First-principles data

amorphous In-Ga-Zn oxide (In:Ga:Zn = 1:4:1), In atom (bonded to 6 O; 3.82 Å from the defect) at an O vacancy (charge 0; the missing O was bonded to 1 In, 1 Ga and 2 Zn; nearest metals Zn at 1.7 Å, In at 1.7 Å, Zn at 1.8 Å, Ga at 2.4 Å and Ga at 3.6 Å) by LAK on r2SCAN geometries (remark: such values missed their lab check, which had only other elements; a learned potential made the glass) -> ¹¹⁵In NMR quadrupolar coupling parameter C_Q 275 MHz
iridium monosilicide (IrSi) (Pnma), Ag interstitial migration, lattice parameters b < a < c by r2SCAN (remark: not checked against measurements) -> Em along [010] 1.54 eV, activation energy for migration in three dimensions 2.27 eV, solution energy at the highest saddle point, relative to bulk Ag 4.51 eV, ΔE (true interstitial − most stable form, on a host atom's site) 1.28 eV, migration barrier for purely interstitial diffusion, without occupying a host lattice site 2.22 eV
amorphous In-Ga-Zn oxide (In:Ga:Zn = 10:1:1), Zn atom (bonded to 4 O; 3.42 Å from the defect) at interstitial H (charge -1; as a hydroxyl; nearest metals Ga at 2.4 Å, In at 2.6 Å, In at 2.7 Å, In at 2.7 Å and In at 3.2 Å) by r2SCAN (remark: such values missed their lab check; a learned potential made the glass; metals trap two of the electrons, and in HSE06 such forms are almost never as stable as charge +1; includes a lasting rearrangement of the glass) -> C_Q (e²qQ/h) of ⁶⁷Zn 39.3 MHz, EFG asymmetry parameter η 0.10
one Ar atom on free-standing graphene with a divacancy rebuilt as three pentagons and three heptagons by rev-vdW-DF2 on r2SCAN+rVV10 geometries (remark: r2SCAN+rVV10 missed its lab check on the few such cases measured; bonds of the sheet break open; the path crosses beside the opening; partly strain, at r2SCAN+rVV10's lattice constant) -> energy at the top of the permeation barrier, measured from the gas-phase level 19.95 eV, through-plane migration barrier (physisorbed state → TS) 20.04 eV